DFT results

Calculations on a substitutional Ta impurity at the Zr site (Ta_Zr) in C15 ZrMo₂ (1 in 8) with LDA yield an average DOS within approximately ±0.4 eV of the Fermi level of 0.643 states/eV per atom. Calculations on neutral antisite Pd on the Pt sublattice (Pd_Pt) in PtPdSi₂ (space group Pmn2₁, No. 31) (32-atom cell) with LAK yield an average DOS within approximately ±0.4 eV of the Fermi level of 0.262 states/eV per atom. With LAK, we obtain for a neutral Ag monovacancy (V_Ag) in Na₃AgIn₂ (space group Fd-3m, No. 227) (24-atom cell) (remark: doubtful: the average over energy may be far from the value at the Fermi level itself, and can even change the other way) an average DOS within approximately ±0.4 eV of the Fermi level of 0.326 states/eV per atom. With PBEsol, we obtain for Fe5Co2Ni3 (space group P4/mmm) an average DOS within approximately ±0.4 eV of the Fermi level of 1.091 states/eV per atom, a spin polarization near the Fermi level of -21.06 % and a maximum site-projected spin moment of 2.547 Bohr magnetons.